Crystal, System, Functional, Remark, Result
"thermal ALD of Pt on Pt(111) from Pt(MeCp)(CH3)3, then O2, then H2", "doses: 10 Pa for 2 s then 100 Pa for 10 s then 100 Pa for 10 s, with 5 s purges", a mean-field microkinetic model on r2SCAN+rVV10//rev-vdW-DF2 (worse than guessing on published processes), "this model missed its lab check; the model has no sink for the precursor's carbon, so any that stays limits growth", lowest temperature of the ALD window (scanned from 50 to 400 °C) 250 °C
thermal ALD of Rh on Rh(100) using Rh(CH2CHCH2)3 and O3, "doses: 10 Pa for 2 s then 100 Pa for 10 s, with 5 s purges", a mean-field microkinetic model on rev-vdW-DF2 (worse than guessing on published processes), "this model missed its lab check; the precursor already loosens a ligand as it lands; the model has no sink for the precursor's carbon, so any that stays limits growth; saturation is unsure, as dense layers rebuild the surface; the precursor may go on decomposing, so the real window may end far lower; the film may be impure", lowest temperature of the ALD window (scanned from 50 to 400 °C) 50 °C
"thermal ALD of CoSi2 on Co/Si-terminated CoSi2(110) from Co2(CO)8, then Si3H8", "doses: 10 Pa for 2 s then 100 Pa for 10 s, with 5 s purges", a mean-field microkinetic model on RPBE//rev-vdW-DF2 (worse than guessing on published processes), "this model missed its lab check; growth from the precursor alone may be false; the model has no sink for the precursor's carbon, so any that stays limits growth; the window has gaps; a dose's limit may be the assumed depth at some temperatures", lowest temperature of the ALD window (scanned from 50 to 400 °C) 75 °C
thermal ALD of Ru on Ru(0001) using RuF5 and H2, "doses: 10 Pa for 2 s then 100 Pa for 10 s, with 5 s purges", a mean-field microkinetic model on optB88-vdW//rev-vdW-DF2 (worse than guessing on published processes), this model missed its lab check; the window has gaps, lowest temperature of the ALD window (scanned from 50 to 400 °C) 75 °C; highest temperature of the ALD window (scanned from 50 to 400 °C) 400 °C
"NiSi deposited by thermal ALD on Ni/Si-terminated NiSi(010) (axes b < a < c), NiCl2 then Si2H6", "doses: 10 Pa for 2 s then 100 Pa for 10 s, with 5 s purges", a mean-field microkinetic model on RPBE//rev-vdW-DF2 (worse than guessing on published processes), "this model missed its lab check; growth may be false or begin too cold, as the functionals may put it too far downhill; growth from the precursor alone may be false; some by-products' volatility is assumed; saturation is unsure, as dense layers rebuild the surface; a dose's limit may be the assumed depth at some temperatures; near this end, the deposit may be partly another silicide or the metal", lowest temperature of the ALD window (scanned from 50 to 400 °C) 75 °C; highest temperature of the ALD window (scanned from 50 to 400 °C) 350 °C
"thermal ALD of Ni on Ni(111) from Ni(EtCp)2, then O3, then H2", "doses: 10 Pa for 2 s then 100 Pa for 10 s then 100 Pa for 10 s, with 5 s purges", a mean-field microkinetic model on r2SCAN+rVV10//rev-vdW-DF2 (worse than guessing on published processes), "this model missed its lab check; the model has no sink for the precursor's carbon, so any that stays limits growth", lowest temperature of the ALD window (scanned from 50 to 400 °C) 125 °C